Formula  Symmetry  System  Theory  Remark  Result
TlAlGa4Ni6  I4/mmm  -  DFT (r2SCAN)  -  mean density of states in a window of roughly ±0.4 eV centred on EF 0.419 states/eV per atom
NaBeSb  P-6m2  -  mTASK  -  electron effective mass m* 0.57 m_0
BeH2  I-42d  -1.2% uniaxial strain along [100]  GW (G₀W₀@HSE06)  -  calculated bandgap 7.70 eV
Sn2BaCs2Te4  C2/m  -  MACE-MPA-0 (machine-learned potential)  -  bulk modulus B0 13 GPa
Bi2AlIn  I-42d  -  DFT (PBEsol)  -  arithmetic mean of the Voigt and Reuss shear moduli 18.16 GPa; Young's modulus (Voigt–Reuss–Hill average) 47.20 GPa; elastic modulus C11 55.40 GPa; elastic modulus C12 30.91 GPa; elastic modulus C13 31.17 GPa; elastic modulus C33 55.56 GPa
Rb2SCl6  Fm-3m  -  PBEsol+D3(BJ)  -  lowest Γ-point phonon frequency excluding acoustic modes (imaginary reported as negative) 63.19 cm^-1; relative permittivity εr (electronic contribution, averaged over directions) 4.091; directionally averaged long-wavelength refractive index 2.022; birefringence (ne − no) 0.000
GaHgBr4  P-1  at 6 GPa  GW (G₀W₀@r²SCAN)  -  calculated bandgap 3.96 eV
TiGeO4  I-4m2  -  DFT (PBEsol)  without LO-TO splitting  ω_max(Γ) 743 cm^-1
Cu3PtCa2  R-3m  -  DFT (PBEsol)  -  elastic modulus C33 164.8 GPa; elastic modulus C44 43.63 GPa; direction-averaged ωp 3.843 eV; basal-plane Drude plasma energy ħω_p 3.928 eV; free-carrier plasma energy in the c direction 3.668 eV; orientationally averaged ρλ figure of merit 16.56 10⁻¹⁶ Ω m²
ZnMgO2  Pmmn  +0.75% biaxial strain in the (100) plane  DFT (LDA)  -  atomic volume 9.3 Å³ per atom
Al3GaSbAs3  R3m  -3.6% uniaxial strain along [1-100]  DFT (r2SCAN)  -  mean strain normal to the load axis 0.895 %
Ga3AlN4  P-43m  -  GFN1-xTB (tight binding)  -  atomic volume 12.8 Å³ per atom
AgCuSe4O10  P-1  -  HSE06+D3(BJ)  -  atomic volume 14.4 Å³ per atom
TiZrC  Pmmn  -  vdW-DF-cx  -  calculated bandgap 0.00 eV
Sn2ZrSe6  R-3  on the lattice of TiSn2Se6  HSE06+D3(BJ)  doubtful  calculated bandgap 0.57 eV
MoTi3CN3  R3m  -  DFT (PBEsol)  -  elastic modulus C33 523.2 GPa; elastic modulus C44 209.6 GPa; Hill-averaged Poisson ratio 0.242; polycrystalline P-wave velocity 9.370 km s⁻¹; aggregate shear-wave velocity VS 5.468 km s⁻¹; Debye temperature from elastic wave velocities 851.2 K
YMgPd6  P4/mmm  on the lattice of CaMgPd6  DFT (LDA)  -  calculated bandgap 0.00 eV
CoCu7  Fm-3m  on the lattice of Rh7Co  MACE-MPA-0 (machine-learned potential)  -  lowest Γ-point phonon frequency excluding acoustic modes (imaginary reported as negative) 81.29 cm^-1
Ga2In2S3Te  Cm  -  r²SCAN+D3(BJ)  -  average bond length from S to its 3 closest atoms 2.458 angstrom
Al6CuRu  Fm-3m  -  DFT (LDA)  -  polycrystalline P-wave velocity 5.960 km s⁻¹; aggregate shear-wave velocity VS 2.415 km s⁻¹; Debye temperature from elastic wave velocities 338.8 K
AlAg6Zn  P-6m2  -  DFT (PBEsol)  -  atomic volume 16.1 Å³ per atom
TlAgGeF6  P312  -  DFT (PBEsol)  -  lowest Γ-point phonon frequency excluding acoustic modes (imaginary reported as negative) 15.47 cm^-1; relative permittivity εr (electronic contribution, averaged over directions) 2.485; directionally averaged long-wavelength refractive index 1.576; birefringence (ne − no) -0.032
Ga3Pt2Y  P6/mmm  -  PET-MAD-S 1.6 (machine-learned potential)  -  bulk modulus B0 120 GPa
InKS2  R3m  -  DFT (r2SCAN)  -  arithmetic mean of the Voigt and Reuss shear moduli 26.11 GPa; Young's modulus (Voigt–Reuss–Hill average) 66.63 GPa; elastic modulus C11 89.77 GPa; elastic modulus C12 40.17 GPa; elastic modulus C13 23.26 GPa
Zn4S3Te  R3m  -  hybrid DFT (HSE06)  -  calculated minimum vertical band gap 1.156 eV
Al2Ti  P6/mmm  -  LDA+SOC  -  mean density of states in a window of roughly ±0.2 eV centred on EF 1.050 states/eV per atom
MoZr2N  Immm  -  PBEsol+DMFT  -  largest local d moment surviving at long times in the paramagnet 0.163 μB; largest instantaneous d-electron local moment 1.789 μB; quasiparticle mass enhancement 1.092
BaMg2P2O8  P-3  -  MACE-MPA-0 (machine-learned potential)  -  arithmetic mean of the Voigt and Reuss shear moduli 24.81 GPa; Young's modulus (Voigt–Reuss–Hill average) 65.80 GPa; elastic modulus C11 105.0 GPa; elastic modulus C12 48.33 GPa; elastic modulus C13 42.76 GPa; elastic modulus C33 92.50 GPa
Bi2MgCaRb2  P-4m2  -  DFT (r2SCAN)  -  ΔHf -0.76 eV per atom
RbFr2H3  I4/mmm  -  SG4  -  electron effective mass m* 0.42 m_0
YCaS2  P4/mmm  -  PET-OMAD-S (machine-learned potential)  -  elastic modulus C44 29.07 GPa; Hill-averaged Poisson ratio 0.267; polycrystalline P-wave velocity 5.968 km s⁻¹; aggregate shear-wave velocity VS 3.365 km s⁻¹; Debye temperature from elastic wave velocities 404.2 K
V10NbTa  C2/m  -  DFT (PBEsol)  -  polycrystalline P-wave velocity 5.597 km s⁻¹; aggregate shear-wave velocity VS 2.254 km s⁻¹; Debye temperature from elastic wave velocities 317.1 K